DFT results

## TaNbCN in R3m
DFT (r2SCAN) results
DOS near E_F (about ±0.4 eV): 0.283 states/eV per atom